crystal; space group; case; method; result; expt.
Rb2MgCl4; I4/mmm; -; HSE06 hybrid DFT; computed Eg 6.36 eV; -
cubic Sr24MnHf3O32; Pm-3m; -; r2SCAN meta-GGA; bulk modulus B0 95 GPa; -
trigonal LuZr2N3; P-3m1; -; r2SCAN meta-GGA; bulk modulus B0 237 GPa; -
AgGeAsS; R3m; -; r2SCAN meta-GGA; bulk modulus B0 62 GPa; -
orthorhombic Hf4SiC2; Cmcm; -; DFT (PBEsol); ΔHf -0.86 eV/atom; -
(10-11)-oriented trigonal SrAs2O6 surface; P-31m; -; band alignment in G0W0 (on r2SCAN's bands); "ionization energy (G0W0) 9.55 eV; depth of the G0W0 conduction band minimum below the vacuum level at the most stable surface 2.91 eV"; -
LaPO4; P21/c; -; r2SCAN meta-GGA; bulk modulus B0 116 GPa; bulk modulus 99 GPa (monazite)
orthorhombic ordered Zr0.25Ti0.75N; Cmmm; -; r2SCAN meta-GGA; bulk modulus B0 282 GPa; -
SiAs4Se8; P-1; -; r2SCAN+rVV10; bulk modulus B0 17 GPa; -
(110)-oriented α-sodium vanadium trioxide surface; C2/c; -; r2SCAN+rVV10; ionization potential 7.19 eV; -
wurtzite zinc telluride; -; interstitial palladium atom; the study of a defect in DD-RSH-CAM (with r2SCAN+rVV10's lattice and size correction); "donor level below the CBM (DD-RSH-CAM) 2.63 eV; DD-RSH-CAM energy separation between the deepest defect level and the nearer of the VBM and CBM 0.20 eV"; -
tetragonal CaCu12; I4/mmm; -; r2SCAN meta-GGA; formation energy of the most stable exchange antisite pair 2.42 eV; -
PdTiTe2; P-3m1; -; r2SCAN+rVV10; "crystallographic density Dx 7.79 g/cm3; energy above the lowest-energy combination of other phases 96 meV atom⁻¹; cohesive energy (E_coh) 4.21 eV/atom; D(EF) 0.35 per eV per atom"; -
monoclinic BaMg3Pb9; C2/m; -; r2SCAN meta-GGA; bulk modulus B0 39 GPa; -
orthorhombic Gd2W3O12 (gadolinium tungstate); Pbcn; -; r2SCAN meta-GGA; ΔHf -2.81 eV/atom; Gd2W3O12 (C2/c): formation enthalpy -4607 kJ/mol (298 K)
orthorhombic ordered Mg0.8Zn0.2Se; Cmc21; ion: Mn2+; r2SCAN+U, scaled to measurement; Mn²⁺ emission energy (r2SCAN+U) 2.341 eV; -
orthorhombic HfTaCO; Pnma; nonmagnetic calculation; r2SCAN meta-GGA; V/N 11.6 Å³ per atom; -
BaY4Si5O17; P21/m; (001) surface; r2SCAN meta-GGA; surface energy γ 1.26 J m-2; -
(001)-oriented tetragonal Hf2SiAs3 surface; P-4m2; sites: 1; RPA, on RPBE's structures; "RPA adsorption energy of H -0.35 eV; RPA adsorption energy of CO -0.39 eV; adsorption energy difference (H minus CO) in the random phase approximation 0.05 eV"; -
trigonal TiTeSe; P3m1; -; r2SCAN+rVV10; ΔHf -1.08 eV/atom; -
rhombohedral TiVO3; R3c; -; r2SCAN+U+rVV10; V/N 10.3 Å³ per atom; -
(116)-oriented tetragonal YFe2Si2 surface; I4/mmm; -; r2SCAN meta-GGA; surface energy γ 1.81 J m-2; -
monoclinic Ba6Si2O; P21/c; -; HSE06 hybrid DFT; computed Eg 0.33 eV; -
orthorhombic LaBiSe3; Pnma; -; r2SCAN+rVV10; V/N 28.0 Å³ per atom; -